formula & space group & method & reflectance trough wavelength [nm] & dip reflectance [%] \\
\hline
tetragonal Mn1 Ru2 Si1 & P4/mmm & r2SCAN & 450 & 48 \\